DFT results

## In5GaAs4Sb2 in Pmm2
hybrid DFT (HSE06) results
calculated electronic gap between occupied and empty levels: 0.070 eV

## TiV in P4/nmm
DFT (r2SCAN) results
formation energy per atom: 0.05 eV per atom

## Mn₅Fe₂ in C2/c, (001) face, film 12.5 angstroms in thickness
DFT (PBEsol) results
remark: doubtful
density of states within about 0.2 eV of the Fermi energy: 1.226 states/eV per atom
spin polarisation near the Fermi level: 1.61 %
maximum local spin moment: 2.925 μ_B

## Ba₂SnTe₃ in P-3m1, (11-20) face, film 7.1 angstroms in thickness
hybrid DFT (HSE06) results
electron affinity χ: 2.82 eV

## Ag₅Se in P-62m
DFT (PBEsol) results
density of states within about 0.4 eV of the Fermi energy: 0.196 states/eV per atom

## LaRuCo₂ in R3m, La-site Ba, sublattice concentration 1/8
DFT (PBEsol) results
density of states within about 0.4 eV of the Fermi energy: 1.070 states/eV per atom
spin polarisation near the Fermi level: -29.08 %
total spin moment per cell: 18.65 μ_B
maximum local spin moment: 1.158 μ_B

## Ba2CaAu3Sn4 in P-4m2, neutral O interstitial, 30-atom cell
WC results
density of states within about 0.4 eV of the Fermi energy: 0.457 states/eV per atom

## PbZrF6 in Cmme, (110) surface, 15.6 Å film
r²SCAN+rVV10 results
calculated E_g^dir: 5.742 eV

## chalcopyrite MgSiAs₂, Si-site Fe, sublattice concentration 1/8
hybrid DFT (HSE06) results
remark: doubtful: it includes the strain energy of another functional's geometry
substitution energy E_sub: 1.69 eV

## Ca₃Pd₂Ga₃Ge in P31m, neutral Ge-on-Ga antisite defect, 27-site supercell
DFT (PBEsol) results
density of states within about 0.4 eV of the Fermi energy: 0.393 states/eV per atom

## KCa2BiO5 in Immm
mBEEF results
remark: doubtful: it includes the strain energy of another functional's geometry
formation energy per atom: -2.16 eV per atom

## SrPtIn in P2₁3
vdW-DF3-opt1 results
density of states within about 0.4 eV of the Fermi energy: 0.499 states/eV per atom

## chalcopyrite ZnGeP₂ in I-42d, Ge-site Cu, sublattice concentration 1/8
PBEsol+DMFT results
highest long-lived on-site d-electron moment in the paramagnetic (PM) phase: 0.009 μ_B
largest instantaneous d-shell magnetic moment: 0.330 μ_B

## In₃NP₂ in P3m1, neutral missing In atom (next to 1 N), 24-atom supercell under +0.8% (0001) biaxial strain ({111} of the parent cubic lattice)
DFT (LDA) results
calculated electronic gap between occupied and empty levels: 0.000 eV

## InAl4PAs4 in Imm2, neutral H interstitial, 50-atom cell, from the pure elements
DFT (r2SCAN) results
remark: doubtful
E_f: 2.02 eV

## PdNiCu in I4mm, (110) face, film 9.4 angstroms in thickness
DFT (r2SCAN) results
E_vac − E_F: 4.72 eV